Calculated properties

[SevenNet-l3i5 (machine-learned potential)] Ni2SnBi (P3m1): bulk modulus K = 100 GPa
[r²SCAN] GeMg2S4 (P-3m1, No. 164): bulk modulus K = 57 GPa
[PET-OMAD-S (machine-learned potential)] AlGaSSe2 (Cm), Cm order with 57% unlike pairs: bulk modulus K = 30 GPa
[PET-OMAD-S (machine-learned potential)] Al4PAs3 (Amm2): bulk modulus K = 71 GPa
[PBEsol] FeIr4SnZn2 (P4/mmm, No. 123): bulk modulus K = 240 GPa
[r²SCAN] C3NbTi3 (Cmcm, No. 63): bulk modulus K = 229 GPa
[MACE-MPA-0+D3(BJ) (machine-learned potential)] IrNaS2 (P-3m1, No. 164): bulk modulus K = 61 GPa
[r²SCAN] MgCd3Te4 (P-4m2): bulk modulus K = 40 GPa
[r2SCAN+D3(BJ)] carbon diselenide (CSe2) (P42/mnm, No. 136) (remark: doubtful: it relaxed to a cell whose proportions differ from the given one's by over 8%): bulk modulus K = 6 GPa
[SevenNet-l3i5 (machine-learned potential)] SiTiZr (P-62m, No. 189): bulk modulus K = 131 GPa
[r2SCAN+D3(BJ)] vacancy-ordered double perovskite Rb2PdBr6 (Fm-3m): bulk modulus K = 18 GPa
[PET-OMat-S (machine-learned potential)] AlBa4Sn8TlZn6 (I-42m, No. 121): bulk modulus K = 40 GPa